[GLLB-SC] Al1 In2 P3 in I-4m2, on the lattice of In2AlAs3: mean electron effective mass = 0.08 electron masses
[DFT-LDA] ordered MoS0.5Se1.5 in P3m1: mean electron effective mass = 0.53 electron masses
[DFT (PBEsol)] O6 Pb2 Sb1 Ta1 in Amm2: mean electron effective mass = 0.60 electron masses
[DFT (PBEsol)] ordered Ge1.5Si1.5N4 in C2, -3% biaxial strain in the (100) plane: mean electron effective mass = 0.44 electron masses